DFT results

| Crystal | System | Theory | Remark | Log10 of the diffusivity's Arrhenius prefactor in cm²/s (charge +1, 100 to 400 °C) |
|---|---|---|---|---|
| interstitial hydrogen in amorphous InGaZnO₄ quenched at 3 K/ps | independent structural model 2 with 168 atoms | HSE06 + transition-state theory with r2SCAN prefactors | a learned potential made the glass; the activation energy is too high, to judge by measurements | -1.3 |